interstitial H in amorphous InGaZnO4 (cooled at 3 K/ps), 168-atom sample no. 2, Fermi level at the conduction band minimum, against ½H2 by DD-PBE0 (remark: a learned potential made the glass; the activation energy is too high, to judge by measurements) -> ΔEf(min) + ΔEm(long-range) for charge state +1 0.89 eV